First-principles data

We ran PBE on a Zn dopant on a Ga site (Zn(Ga)) (site 1 of 2) in monoclinic ordered Ga0.5Al0.5N in Cm, No. 8 (on 1 of 8 sublattice sites) (remark: doubtful: the moment doesn't fit the electron count, so bands are partly filled on this k-mesh) and found that its M_tot per cell is 0.608 μ_B and its largest on-site spin moment is 0.113 μ_B.

We ran r2SCAN on C substituting for N (site 6 of 6) in Sc3YAl2N6 in Cm (16.7% C) and found that its M_tot per cell is 1 μ_B and its largest on-site spin moment is 0.338 μ_B.

When a neutral P vacancy (site 4 of 4) in Ga5AlP4As2 in P3m1 (36-atom cell) is calculated with WC (remark: doubtful), the M_tot per cell is 0.250 μ_B and the largest on-site spin moment is 0.022 μ_B.

When neutral Pt on the Ni site (Pt(Ni)) in rhombohedral NiPtF6 in R-3, No. 148 (simulation box of 32 atoms) is calculated with PBEsol, the M_tot per cell is 5.926 μ_B and the largest on-site spin moment is 1.621 μ_B.

We ran AM05 on Pb substituting for In in InScO3 in R3c (1 in 8) and found that its M_tot per cell is 1 μ_B and its largest on-site spin moment is 0.200 μ_B.

We ran PBEsol on a N dopant on an O site (N(O)) (site 1 of 7) in monoclinic Mg3Zn4O7 in Cm, No. 8 (dopant: N, 7.14%) and found that its M_tot per cell is 1 μ_B and its largest on-site spin moment is 0.403 μ_B.

We ran PBEsol on a W dopant on a Ga site (W(Ga)) in α-GaN (+0.75% biaxial strain in the (0001) plane, 1/18 doping) (remark: doubtful: the moment doesn't fit the electron count, so bands are partly filled on this k-mesh) and found that its M_tot per cell is 1.962 μ_B and its largest on-site spin moment is 1.169 μ_B.

When a neutral missing H atom (v(H)) (next to 1 F) in hexagonal H4PF in P6_3mc, No. 186 (simulation box of 36 atoms) is calculated with PBE+D3, the M_tot per cell is 1 μ_B and the largest on-site spin moment is 0.407 μ_B.

We ran PBEsol on a C dopant on a N site (C(N)) in wurtzite InN in P6_3mc, No. 186 (on 1 of 18 sublattice sites) (remark: doubtful) and found that its M_tot per cell is 0.060 μ_B and its largest on-site spin moment is 0.013 μ_B.

When neutral Al on the Co site (Al(Co)) in rhombohedral CoAl in R-3m, No. 166 (simulation box of 32 atoms) is calculated with PBEsol (remark: doubtful), the M_tot per cell is 7.149 μ_B.

We ran r2SCAN on a neutral missing Cd atom (v(Cd)) (site 1 of 2) in monoclinic Mg2Cd2ZnTe5 in Cm, No. 8 (simulation box of 30 atoms) (remark: doubtful: the moment doesn't fit the electron count, so bands are partly filled on this k-mesh) and found that its M_tot per cell is 1.496 μ_B and its largest on-site spin moment is 0.340 μ_B.

We ran r2SCAN on a neutral N vacancy (site 6 of 6) in AlB5N6 in Cm (36-atom cell) and found that its M_tot per cell is 1 μ_B and its largest on-site spin moment is 0.052 μ_B.

When a Zn dopant on a Ga site (Zn(Ga)) (site 2 of 3) in monoclinic Ga3Nb3N8 in Pm, No. 6 (on 1 of 6 sublattice sites) is calculated with PBE (remark: doubtful), the M_tot per cell is 0.906 μ_B.

When a P dopant on a Se site (P(Se)) in beta-InSe (on 1 of 16 sublattice sites) is calculated with LDA (remark: doubtful: the moment doesn't fit the electron count, so bands are partly filled on this k-mesh), the M_tot per cell is 0.556 μ_B and the largest on-site spin moment is 0.119 μ_B.

We ran PBEsol on Sb substituting for Se (site 1 of 3) in La3CuGeSe7 in P63 (1 in 14) and found that its M_tot per cell is 0.999 μ_B and its largest on-site spin moment is 0.208 μ_B.

When a Sr dopant on a K site (Sr(K)) in O3-KCrS2 (on 1 of 7 sublattice sites) is calculated with revTPSS, the M_tot per cell is 22 μ_B and the largest on-site spin moment is 3.112 μ_B.

We ran PBEsol on Au substituting for Zn in Mg2ZnS3 in Immm (1 in 5) (remark: doubtful) and found that its M_tot per cell is 0.094 μ_B and its largest on-site spin moment is 0.028 μ_B.

When a Mn dopant on a Si site (Mn(Si)) in trigonal ordered Ge0.875Si0.125 in P3m1, No. 156 (on 1 of 4 sublattice sites) is calculated with PBEsol (remark: doubtful: the moment doesn't fit the electron count, so bands are partly filled on this k-mesh), the M_tot per cell is 3.229 μ_B and the largest on-site spin moment is 3.138 μ_B.

When a Sn dopant on an Al site (Sn(Al)) (site 3 of 4) in trigonal Al4TeSeS2 in P3m1, No. 156 (on 1 of 16 sublattice sites) is calculated with LDA (remark: doubtful), the M_tot per cell is 0.000 μ_B and the largest on-site spin moment is 0.000 μ_B.

When a Ga dopant on a Si site (Ga(Si)) in tetragonal CePd2Si2 in I4/mmm, No. 139 (-1.6% biaxial strain in the (001) plane, 1/10 doping) is calculated with RPBE (remark: doubtful), the M_tot per cell is 1.788 μ_B.

When a neutral missing Sc atom (v(Sc)) (site 1 of 2) in rhombohedral ordered Sc0.75Al0.25N in R-3m, No. 166 (simulation box of 32 atoms) is calculated with PBEsol (remark: doubtful: the moment doesn't fit the electron count, so bands are partly filled on this k-mesh), the M_tot per cell is 0.503 μ_B and the largest on-site spin moment is 0.048 μ_B.

We ran PBEsol on the neutral H interstitial (H(i)) in cubic NaI in Fm-3m, No. 225 (simulation box of 32 atoms) and found that its M_tot per cell is 1 μ_B.

We ran PBE on N substituting for O (site 3 of 3) in TiSi2O6 in C2 (1 in 24) and found that its M_tot per cell is 1 μ_B and its largest on-site spin moment is 0.504 μ_B.

When a vanadium dopant on a W site in cubic WSBr in F-43m, No. 216 (on 1 of 8 sublattice sites) is calculated with BLYP (remark: doubtful), the M_tot per cell is 1 μ_B and the largest on-site spin moment is 0.582 μ_B.